Computed values

[GGA-PBEsol] LaY3Pd4O10 (Pm), -2.4% biaxial strain in the (001) plane (remark: without LO-TO splitting): highest optical phonon frequency at Γ = 632 1/cm